Simulation summary

| Formula | Space group | System | Theory | Result |
|---|---|---|---|---|
| AlBiSr2S5 | Cmc21 | hole carriers | HSE06 + SOC | Seebeck coefficient at 600 K (doping 1e+18 per cm³) 679 μV/K; Seebeck coefficient at 600 K (doping 1e+19 per cm³) 481 μV/K; Seebeck coefficient at 600 K (doping 1e+20 per cm³) 286 μV/K; Seebeck coefficient at 600 K (doping 1e+21 per cm³) 108 μV/K |
| Sn2CaO5 | P-1 | hole carriers | HSE06 + SOC | Seebeck coefficient at 600 K (doping 1e+18 per cm³) 812 μV/K; Seebeck coefficient at 600 K (doping 1e+19 per cm³) 613 μV/K; Seebeck coefficient at 600 K (doping 1e+20 per cm³) 415 μV/K; Seebeck coefficient at 600 K (doping 1e+21 per cm³) 218 μV/K |
| SrN2H4 | I41/amd | electrons as charge carriers | r²SCAN + SOC | Seebeck coefficient at 600 K (doping 1e+18 per cm³) -486 μV/K; Seebeck coefficient at 600 K (doping 1e+19 per cm³) -291 μV/K; Seebeck coefficient at 600 K (doping 1e+20 per cm³) -120 μV/K |
| TaCuRb2S4 | Fddd | hole carriers | r²SCAN + SOC | Seebeck coefficient at 600 K (doping 1e+18 per cm³) 785 μV/K; Seebeck coefficient at 600 K (doping 1e+19 per cm³) 586 μV/K; Seebeck coefficient at 600 K (doping 1e+20 per cm³) 388 μV/K; Seebeck coefficient at 600 K (doping 1e+21 per cm³) 191 μV/K |